At the HSE06@PBE level, Ga(Al) (site 4 of 4) in Al₄As₃Sb [Cm] (+1.2% biaxial strain in the (101̄0) plane (indexed on the ordered cell), 1 in 16) shows a theoretical max. energy gap near EF of 0.931 eV and a theoretical energy gap between occupied and unoccupied states of 0.931 eV.